Calculations on B_Hf in baddeleyite-type hafnium dioxide (charge 0, spin 1/2, about C1 symmetry, nucleus: Hf with 7 O at 2.03 to 2.23 Å, 2.23 Å from the atom with the most spin) with HSE yield an integrated spin magnetization in the atom's Voronoi volume of -0.006 electrons, a p-orbital spin population in the atom's PAW sphere of -0.001 electrons and a Nd↑ − Nd↓ in the atom's PAW sphere of -0.005 electrons.
Calculations on the (C_Si + Sn_Si) complex in low quartz (silicon dioxide) (charge +1, spin 1/2, about C1 symmetry, nucleus: Si with 4 O at 1.61 to 1.62 Å, 4.22 Å from the atom with the most spin) with r2SCAN on HSE06 geometries yield an integrated spin magnetization in the atom's Voronoi volume of 0.000 electrons.